formula; space group; case; method; remark; result
zincblende indium monophosphide; F-43m; vacancy-hydrogen pair (V_In–H_i), charge -1, spin 1/2, about Cs symmetry, nucleus: P with 3 In at 2.56 Å, with the most spin; PBEsol on HSE06 geometries; -; site spin magnetisation (Voronoi-cell integration) 0.550 electrons
initially bare Mo(211), after adsorbing 2.1 S per nm²; -; 0.97 nm² cell; rev-vdW-DF2//r2SCAN+rVV10; "r2SCAN+rVV10 missed its lab check on level shifts; r2SCAN+rVV10's magnetism here may be an artefact"; "vacuum level relative to the Fermi level 4.49 eV; work function change relative to the unmodified surface 0.14 eV"
vapor-phase conversion of Ti(CH3)Cl3 and SiH(CH3)3 into TiH(CH3)Cl2 and SiCl(CH3)3 by exchange of ligands; -; -; ωB97X-D3(BJ); -; "new Ti–H bond length in the first product 1.68 Å; Mayer's bond order for the new titanium-hydrogen bond in the first-listed product 0.97; Hirshfeld partial charge on the Ti atom of the first product 0.47 e; length of the new silicon–chlorine bond in the second reaction product 2.08 Å; Mayer bond order of the new Si-Cl bond in the second product 1.09; Hirshfeld charge at the Si center of the second product 0.39 e"
initially bare monoclinic HfO2(-111), then modified (O replaced by 2 Cl: 0.8 per nm²); -; recoil ejection of HfCl from the surface, kick along the outward normal to the group HfCl as a whole with ligands that it shared with its neighbours, which has 6 Hf-O and 1 Cl-Hf bonds to the surface and whose Hf lies 2.45 Å below the highest atom, 1.31 nm² cell at 0 K, one trajectory after a recoil of 19.76 eV, the departing fragment being the kicked atoms with any ligands that hung on them, less any that have broken away; r2SCAN molecular dynamics; -; "departing fragment's kinetic energy normal to the surface at 13.88 fs 17.39 eV; departing fragment's kinetic energy normal to the surface at 25.47 fs 14.65 eV; departing fragment's kinetic energy normal to the surface at 40.42 fs 11.74 eV; departing fragment's kinetic energy normal to the surface at 56.65 fs 9.63 eV; departing fragment's kinetic energy normal to the surface at 73.54 fs 8.19 eV; departing fragment's kinetic energy normal to the surface at 93.47 fs 6.94 eV"